Within r2SCAN meta-GGA, hexagonal TlBiS2 [P63/mmc, #194] is found to have a largest principal effective mass of holes of 0.33 mₑ, a hole density-of-states effective mass of 0.24 mₑ, a VB1–VB2 splitting at the VBM of 0.82 eV, a minimum VB1–VB2 splitting over states near the VBM of 0.62 eV and a maximum electron or hole effective mass over all directions of 0.33 mₑ.

Within PBEsol, at 300 K with vibrations, tetragonal NbBe2B2 [I4/mmm, #139] is found to have a finite-temperature volume V at 300 K (DFT-PBEsol, vibrations included) of 8.66 Å³ per atom.

LiNbO3-type ZnTiO3 [R3c] was studied in r2SCANh, where its enthalpy of formation equals -2.67 eV per atom. When ZnTiO3 (R-3) is measured, the formation enthalpy is -309.1 kcal/mol (298 K).

Within r2SCAN with the coupling to phonons, KCu4Se3 [P4/mmm] is found to have a linear specific heat coefficient at the r2SCAN level of 9.47 mJ/(mol K²).

Within HSE06 hybrid DFT, HBO2 [R-3m] is found to have a calculated energy band gap of 9.83 eV.

Within r2SCAN, of the electrons alone, tetragonal SrAg2I4 [I422, #97] is found to have a linear birefringence of 0.147 and a RI of 2.166.

orthorhombic SrMg4Sb [Cmcm, #63] was studied in r2SCAN meta-GGA, where its 300 K resistivity of 8-nm-wide square nanowires calculated with the r²SCAN functional equals 23.9 μΩ·cm.

Within r2SCAN meta-GGA, tetragonal ReAlSi [I4mm, #107] is found to have an enthalpy of formation of -0.51 eV per atom.

orthorhombic BCN [Amm2, #38] was studied in r2SCAN meta-GGA, where its calculated minimum direct band gap equals 1.13 eV.

Within HSE06 hybrid DFT, monoclinic H2B2P2O7 [C2, #5] is found to have a calculated energy band gap of 8.19 eV.

rhombohedral Li6SrIr [R-3m, #166] was studied in r2SCAN meta-GGA, where its enthalpy of formation equals 0.01 eV per atom.

Within PBEsol, quasi-harmonic to first order, Ce3TiBi5 [P63/mcm] is found to have a mean linear thermal expansivity at 300 K calculated with the PBEsol functional of 14.5 ppm/°C, an average α_L (PBEsol, 300–1000 K) of 15.4 ppm/°C, an average Grüneisen parameter at 300 K (PBEsol) of 1.73 and a thermal pressure coefficient αK_T at 300 K (PBEsol) of 2.72 MPa/K.

rhombohedral Rh3InPbS2 [R-3m, #166] was studied in r2SCAN meta-GGA, where its ħω_p (r²SCAN) equals 1.99 eV, its 300 K resistivity of 8-nm-wide square nanowires calculated with the r²SCAN functional equals 108.2 μΩ·cm, its r2SCAN electron-phonon resistivity at 77 K in the Ziman approximation equals 14.02 μΩ·cm, its temperature coefficient of resistivity (TCR) due to electron-phonon scattering at 300 K, calculated with r2SCAN equals 0.36 % per K, its Drude scattering time τ at 300 K equals 16.0 fs and its r2SCAN electrical resistivity anisotropy ratio (max/min) equals 2.19.

cubic Sc2OsAg [Fm-3m, #225] was studied in DFT (PBEsol), where its ρ(300 K) equals 8.9 μΩ·cm.

tetragonal Sr7Tl6Br2 [I4/mmm, #139] was studied in r2SCAN+rVV10, where its mass per unit volume equals 6.89 g/cm³, its cohesive energy of the solid equals 2.92 eV per atom and its N(E_F) equals 0.37 per eV per atom.

Within r2SCAN meta-GGA, monoclinic K3Be2F7 [P21/c, #14] is found to have an electronic dielectric constant of 1.80.